Simulation summary

crystal  symmetry  case  method  remark  result
columbite-type magnesium metavanadate  Pbcn  T = 300 K  DFT-r2SCAN  -  κ_lat 5.1 W/(m K); κL (isotopically pure) 5.1 W/(m K); lattice thermal conductivity κL for 100 nm grains 4.1 W/(m K); lattice thermal diffusivity (D_lat) 1.7 mm²/s; ρc_v 2.94 MJ/(m³ K); anharmonic linewidth/frequency (heat-capacity-weighted, %) 2.1
quartz-type BPO4  P3121  -  DFT-r2SCAN  -  peak electromechanical coupling k² of the shear thickness mode 0.6 %; thin-film piezo coefficient e31f (max.) 0.18 C/m²; highest piezoelectric harvester figure of merit 0.63 GPa
Ca6Si2O  Fm-3m  -  r2SCAN+SOC  The undoped crystal's own electrons and holes change the coefficient by 10 μV/K or more up to 10¹⁹ per cm³ at 600 K and up to 10²⁰ at 900 K, and the second set's often at heavier doping and lower temperature too. Those values, of which some even have their sign reversed, hang on the gap, and on giving electrons and holes the same relaxation time. r2SCAN usually makes a gap too narrow. HSE06 gives these bands a gap of 0.73 eV  σ/τ at zero doping and T = 300 K 0.0014 ×10¹⁸ per Ω m s; σ/τ at zero doping and T = 600 K 0.28 ×10¹⁸ per Ω m s; σ/τ at zero doping and T = 900 K 1.7 ×10¹⁸ per Ω m s
FeCo3  P4/mmm  -  DFT-r2SCAN  without LO-TO splitting  highest phonon wavenumber at q = 0 (without LO–TO splitting) 305 cm^-1
Sc3Ir4Sn  R-3m  -  DFT-r2SCAN  -  magnetization M 0.12 μB/atom
CdZn4Te4Se  Imm2  -  r2SCAN+SOC  -  σ/τ at zero doping and T = 900 K 0.00078 ×10¹⁸ per Ω m s
tantalum oxynitride (TaON)  I41md  -  DFT-r2SCAN  -  specific heat at constant volume at 298 K 0.260 J g⁻¹ K⁻¹
Bi2Ge2Te5  R3m  -  r2SCAN+SOC  The undoped crystal's own electrons and holes change the coefficient by 10 μV/K or more up to 10¹⁹ per cm³ at 300 K, up to 10²⁰ at 600 K and up to 10²⁰ at 900 K, and the second set's often at heavier doping and lower temperature too. Those values, of which some even have their sign reversed, hang on the overlap, and on giving electrons and holes the same relaxation time. r2SCAN can close a real gap. HSE06 gives these bands no gap  thermopower of the undoped material at 300 K assuming DOS-proportional scattering 66 uV/K; thermopower of the undoped material at 600 K assuming DOS-proportional scattering 48 uV/K; thermopower of the undoped material at 900 K assuming DOS-proportional scattering 35 uV/K
SrSiTeO6  P312  -  DFT-r2SCAN  -  frequency of the strongest IR mode 569 cm^-1; integrated molar absorption coefficient of the strongest IR band 2952 km/mol; sum of IR intensities 5966 km/mol; frequency of the highest polar LO mode 822 cm^-1
Ba2FeUO6  Fm-3m  -  r2SCAN+U  -  maximum phonon wavenumber 740 cm^-1; first moment of the normalized phonon density of states 265 cm^-1; Debye temp. (from avg. phonon frequency) 508 K; widest gap in the phonon density of states 139 cm^-1; ZPVE 49.2 meV atom⁻¹; specific heat at constant volume at 298 K 0.319 J g⁻¹ K⁻¹
CaCd2Sb2  P-3m1  holes in the valence band  r2SCAN+SOC  The undoped crystal's own electrons and holes change the coefficient by 10 μV/K or more up to 10¹⁸ per cm³ at 600 K and up to 10¹⁹ at 900 K, and the second set's often at heavier doping and lower temperature too. Those values, of which some even have their sign reversed, hang on the gap, and on giving electrons and holes the same relaxation time. r2SCAN usually makes a gap too narrow. HSE06 gives these bands a gap of 0.56 eV  S (900 K, doping 1e+18 cm⁻³) -91 uV/K; S (900 K, doping 1e+19 cm⁻³) 180 uV/K; S (900 K, doping 1e+20 cm⁻³) 182 uV/K
Ag4TiTe4  I-42m  T = 300 K  r2SCAN+rVV10  -  frequency at which the normalised accumulated lattice thermal conductivity reaches 50% 16 cm^-1; frequency at which the normalised accumulated lattice thermal conductivity reaches 90% 47 cm^-1